Calculated properties

LaTh3C3N (Pm-3m); linear response in PBEsol; λ: 0.57
cubic ZrW₃Tc₄ intermetallic (Im3̄m); linear response in PBEsol; λ: 0.72
CaRh6Si4 (P-6m2); linear response in PBEsol; λ: 0.21
cubic CaYTl₂ intermetallic (Fm3̄m); linear response in PBEsol; λ: 0.48
tetragonal Pd₃Al₂ intermetallic (I4/mmm); linear response in PBEsol; λ: 0.29
tetragonal Ti₂TaIn intermetallic (P4/mmm); linear response in PBEsol; λ: 0.55
tetragonal TlCu₄Se₃ (thallium copper selenide) (P4/mmm); linear response in r²SCAN; λ: 0.27
ScCu2Al (Fm-3m); linear response in PBEsol; λ: 0.31